tetragonal CSi7 (space group I-42m, No. 121) was studied in r2SCAN, where its mass per unit volume equals 2.527 g/cm³, its mean nearest-neighbour (NN) spacing equals 2.096 Å, its a-axis lattice constant equals 5.173 Å, its lattice parameter c equals 10.24 Å and its mean distance between the carbon site and the 4 closest atoms equals 1.947 Å. orthorhombic B4Se4ClF3 (space group Amm2, No. 38) was studied in rVV10, where its electron effective mass m* equals 0.70 m0. Within LDA, cubic Ra2NaO6Cl (space group Fm-3m, No. 225) (remark: doubtful) is found to have an orientationally averaged effective hole mass (harmonic average) of 2.972 m0. antiperovskite Ca3NBi (at 2 GPa) was studied in B3LYP, where its calculated energy band gap equals 1.55 eV. Within r2SCAN, monoclinic MoSrO4 (space group P21/m, No. 11) is found to have a calculated energy band gap of 4.17 eV. orthorhombic ZrAgYS4 (space group Imma, No. 74) was studied in PBEsol, where its formation enthalpy equals -1.48 eV/atom. tetragonal V2NbTa3C6 (space group P4mm, No. 99) was studied in r²SCAN+SOC, where its volume per atom equals 10.5 Å³ per atom. hexagonal close-packed Ti (+0.5% uniaxial strain along [11-20]) was studied in PBEsol (remark: without LO-TO splitting), where its highest optical phonon frequency at Γ equals 194 cm-1. trigonal MoV2TiN4 (space group P3m1, No. 156) was studied in PBEsol, where its K0 equals 341 GPa. monoclinic ordered PtS0.5Se1.5 (space group Cm, No. 8) (at 6 GPa) was studied in HSE06+D3(BJ), where its volume per atom equals 17.2 Å³ per atom. Within RPA@r²SCAN, Pt2AgIn (space group P4/mmm) is found to have a formation enthalpy of -0.37 eV/atom. tetragonal Sn2CaSb (space group P4/mmm, No. 123) (-1.5% biaxial strain in the (001) plane) was studied in LDA, where its volume per atom equals 25.2 Å³ per atom. monoclinic MoWNbC3 (space group Cm, No. 8) was studied in r2SCAN, where its density of electronic states g(E) within roughly 0.2 eV on either side of the Fermi level equals 0.470 states/eV per atom, its polarization-averaged intraband plasma energy equals 4.168 eV and its orientation-averaged ρλ product equals 12.20 10⁻¹⁶ Ω m². HfW2N (space group Cmmm) was studied in HSE06 (remark: without LO-TO splitting), where its highest optical phonon frequency at Γ equals 602 cm-1. tetragonal Ni2ZrSi2 (space group I4/mmm, No. 139) (at 5 GPa) was studied in PBEsol, where its K0 equals 207 GPa. orthorhombic SnPdPtMg (space group Pmmm, No. 47) was studied in optB88-vdW (remark: doubtful: it includes the strain energy of another functional's geometry), where its formation enthalpy equals -0.44 eV/atom. SrMoF6 (space group P312) (+0.8% biaxial strain in the (11-20) plane) was studied in PBEsol, where its min. optical phonon freq. at Γ (imag. as negative) equals -65.09 cm-1. Within r2SCAN, Ru5Ni (space group P-6m2) (+1.2% uniaxial strain along [1-100]) (remark: without LO-TO splitting) is found to have a highest optical phonon frequency at Γ of 268 cm-1. tetragonal AlNi2 (space group I4/mmm, No. 139) (on the lattice of Pt2Al) was studied in PBEsol, where its ρ(300 K) equals 16.0 μΩ·cm. monoclinic KI2 (space group C2/m, No. 12) was studied in LDA, where its calculated minimum direct energy gap equals 1.502 eV. In6Bi3Pt (space group Cm) was studied in PBEsol (remark: doubtful: the cell and its end members may not have kept one structure), where its excess enthalpy over a mechanical mixture of P-3m1 In3Bi2 and P-3m1 In3Pt2 equals 16.72 meV per atom. WHf3S8 (space group P-6m2) was studied in r²SCAN+rVV10 (remark: without LO-TO splitting), where its highest optical phonon frequency at Γ equals 410 cm-1. trigonal ordered Si0.5Ge0.5 (space group P-3m1, No. 164) was studied in LDA, where its volume per atom equals 20.9 Å³ per atom. orthorhombic InB3AsBi3 (space group Amm2, No. 38) was studied in r2SCAN, where its volume per atom equals 22.9 Å³ per atom.